Computed values

- AgMg2InTe4 (I-42m), Cd on In's site: a hydrogen-like model (on r2SCAN+rVV10's band mass) (remark: a hydrogen-like estimate) acceptor ionization energy 0.15 eV, deepest defect level measured from the nearest band edge 0.15 eV
- Mg4CdSe5 (P3m1), P_Se: r2SCAN+rVV10, against HSE06's band edges acceptor ionization energy 1.03 eV, deepest defect level measured from the nearest band edge 1.03 eV, defect emission peak energy 1.23 eV, classical barrier for nonradiative carrier capture 1.06 eV
- Ca2Ge7O16 (P-4b2), Na_Ca: r2SCAN, against HSE06's band edges acceptor ionization energy 1.46 eV, deepest defect level measured from the nearest band edge 1.46 eV
- BeSnAsP (Cc), Ge_As: r2SCAN, against HSE06's band edges acceptor ionization energy 0.30 eV, deepest defect level measured from the nearest band edge 0.30 eV
- Ge4TeSe3 (Pmn21), Bi_Te: r2SCAN+rVV10, against HSE06's band edges acceptor ionization energy 0.04 eV, deepest defect level measured from the nearest band edge 0.04 eV
- Hg2BeTe3 (Cmc21), Cu on Hg's site: a hydrogen-like model (on r2SCAN+rVV10's band mass) (remark: a hydrogen-like estimate) acceptor ionization energy 0.02 eV, deepest defect level measured from the nearest band edge 0.02 eV
- luzonite-type In3GaAs4 (P-43m), Ni_In: r2SCAN+rVV10, against HSE06's band edges acceptor ionization energy 0.36 eV, deepest defect level measured from the nearest band edge 0.22 eV
- Ga8SbAs7 (F-43m), O_i: r2SCAN, against HSE06's band edges acceptor ionization energy 0.80 eV, deepest defect level measured from the nearest band edge 0.11 eV
- stannite CuZn2InS4 (I-42m), Fe on In's site: r2SCAN, against HSE06's band edges acceptor ionization energy 1.32 eV, deepest defect level measured from the nearest band edge 0.72 eV, defect emission peak energy 1.15 eV, classical barrier for nonradiative carrier capture 1.93 eV
- Ag6SiO4(SO4) (I41/amd), Co_Si: r2SCAN, against HSE06's band edges acceptor ionization energy 0.87 eV, deepest defect level measured from the nearest band edge 0.03 eV
- AlTaO4 (aluminum tantalate) (C2/m), Zr_Ta: r2SCAN, against HSE06's band edges acceptor ionization energy 1.74 eV, deepest defect level measured from the nearest band edge 1.74 eV
- CdZn4Te5 (P3m1), Au on Cd's site: r2SCAN+rVV10, against HSE06's band edges acceptor ionization energy 0.69 eV, deepest defect level measured from the nearest band edge 0.69 eV, defect emission peak energy 0.99 eV, classical barrier for nonradiative carrier capture 1.36 eV
- Al4SnO7 (Pmn21), Cu_Sn: r2SCAN, against HSE06's band edges acceptor ionization energy 1.77 eV, deepest defect level measured from the nearest band edge 1.77 eV
- Mg2CdZn2Te5 (I-4m2), Ag on Zn's site: r2SCAN+rVV10, against HSE06's band edges acceptor ionization energy 0.22 eV, deepest defect level measured from the nearest band edge 0.22 eV
- α-silicon nitride, Al_Si: r2SCAN, against HSE06's band edges acceptor ionization energy 1.12 eV, deepest defect level measured from the nearest band edge 1.12 eV, defect emission peak energy 4.25 eV, classical barrier for nonradiative carrier capture 5.91 eV
- Cs2Sn2ICl5 (Amm2), S on I's site: a hydrogen-like model (on r2SCAN+rVV10's band mass) (remark: a hydrogen-like estimate) acceptor ionization energy 0.00 eV, deepest defect level measured from the nearest band edge 0.00 eV
- Mg3BN3 (P4/mmm), interstitial Br: r2SCAN, against HSE06's band edges acceptor ionization energy 0.43 eV, deepest defect level measured from the nearest band edge 0.43 eV
- CdInPS (R3m), Ni_In: r2SCAN+rVV10, against HSE06's band edges acceptor ionization energy 0.82 eV, deepest defect level measured from the nearest band edge 0.76 eV, defect emission peak energy 0.61 eV, classical barrier for nonradiative carrier capture 0.43 eV
- Mg4Se3S (R3m), Ag_Mg: r2SCAN+rVV10, against HSE06's band edges acceptor ionization energy 1.61 eV, deepest defect level measured from the nearest band edge 1.61 eV, defect emission peak energy 1.73 eV, classical barrier for nonradiative carrier capture 2.13 eV
- ZnAlAsSe (R3m), As_Se: r2SCAN, against HSE06's band edges acceptor ionization energy 0.14 eV, deepest defect level measured from the nearest band edge 0.14 eV
- Bi2TeO6 (Cmce), Ge_Te: r2SCAN, against HSE06's band edges acceptor ionization energy 0.89 eV, deepest defect level measured from the nearest band edge 0.89 eV
- Mg3HgS4 (P-43m), Li on Hg's site: r2SCAN, against HSE06's band edges acceptor ionization energy 0.86 eV, deepest defect level measured from the nearest band edge 0.86 eV, defect emission peak energy 1.31 eV, classical barrier for nonradiative carrier capture 0.53 eV
- ZnInAsSe (R3m), Na on Zn's site: a hydrogen-like model (on r2SCAN+rVV10's band mass) (remark: a hydrogen-like estimate) acceptor ionization energy 0.04 eV, deepest defect level measured from the nearest band edge 0.04 eV
- ZnAlPSe (R3m), Li_Zn: r2SCAN, against HSE06's band edges acceptor ionization energy 0.54 eV, deepest defect level measured from the nearest band edge 0.54 eV